{"formula": "the gas-phase dissociative ionization e⁻ + SnF2Cl → SnF2⁺ + Cl + 2 e⁻", "xc": "B2GP-PLYP-D3(BJ)//ωB97X-D3(BJ)", "remark": "not checked against measurements", "thermochemical threshold energy at 0 K [eV]": 12.59}
{"formula": "gaseous SeF3", "case": "name: selenium trifluoride", "xc": "ωB97M-V without VV10//ωB97X-D3(BJ)", "dipole moment [D]": 1.63}
{"formula": "HfN", "sg": "Fm3̄m, no. 225", "case": "point defect Zn_N, chemical-potential range limited by precipitation of the pure elements or by vacancies forming spontaneously, without other compounds as competing phases", "xc": "PBEsol on r2SCAN geometries", "remark": "not checked against measurements", "solution energy (Hf-rich, Zn from bulk Zn) [eV]": 3.52, "solution energy (N-rich, Zn from bulk Zn) [eV]": 5.42}
{"formula": "AlF/Rh(111)", "xc": "rev-vdW-DF2", "shortest bond from adsorbate Al to surface Rh [Å]": 2.46, "Al-F bond length within the adsorbate [Å]": 1.66}
{"formula": "gas-phase dissociative ionization e⁻ + EtSH → C2H5 + SH⁺ + 2 e⁻", "case": "parent molecule: ethanethiol", "xc": "PBE0-D3(BJ)//ωB97X-D3(BJ)", "remark": "not checked against measurements", "thermochemical threshold energy at 0 K [eV]": 13.41}
{"formula": "InGaZnO₄", "sg": "P2/m, no. 10", "case": "Zn_Ga-Al_Ga pair, Ga and Zn ordered in rows, charge 0, spin 1/2, about Cs symmetry, nucleus: Zn with 4 O at 1.94 to 1.99 Å, part of the defect, 2.54 Å from the atom with the most spin", "xc": "PBEsol on HSE06 geometries", "remark": "the isotropic part lacks core polarization", "isotropic ⁶⁷Zn hyperfine coupling a [MHz]": -11.6, "axial ⁶⁷Zn hyperfine coupling b (A∥ = a + 2b) [MHz]": 4.17}
{"formula": "gaseous LaMe3", "case": "name: trimethyllanthanum", "xc": "r2SCAN-D4//ωB97X-D3(BJ)", "remark": "not checked against measurements", "vertical ionization energy [eV]": 7.61, "adiabatic ionization energy [eV]": 7.09, "vertical electron affinity [eV]": 0.66, "adiabatic electron affinity [eV]": 0.70, "anion vertical detachment energy [eV]": 0.76}
{"formula": "a shorted capacitor of wurtzite Al0.75Y0.25N (0001) between N-ended NbN(111) electrodes", "case": "8 cation planes thick, ordered alloy with zigzag chains of the rarer cation, rock-salt NbN strained to fit the film, abrupt single-domain model, planes counted from the interface that the polarization points away from", "xc": "r2SCAN+rVV10", "remark": "not checked against measurements; the electrode is strained by up to 7.4%; an electrode reconstructed", "density of states at the Fermi level in cation plane 7 [per eV per cation]": 0.00036, "density of states at the Fermi level in cation plane 8 [per eV per cation]": 0.0042}